Computed values

Na3Sr3AsPSb (P-6) by PBEsol+D3 (remark: doubtful: it includes the strain energy of another functional's geometry) → energy of mixing ΔE_mix (reference states: Na3Sr3P2Sb and Na3Sr3As2Sb, both in space group P-62m) 0.620 meV per atom